First-principles data

* clean monoclinic ZrO₂(1̄11) slab, surface Zr atom (bonded to 6 O, and to Cl of the adsorbate; 1.3 Å below the adsorbate-free surface's top heavy atom; one of 4 alike) beside reacted SiMeCl3 (split into CH3Cl2Si (on O and Zr) and Cl (on Zr)), adsorbed at an areal density of 0.75/nm²: PBEsol ΔSCF on r2SCAN+rVV10 geometries (remark: its lab check passed, but had no case like this; other products may be lower; less sure for a transition metal in a compound) ΔBE(Zr 3d5/2) vs. the substrate peak 0.07 eV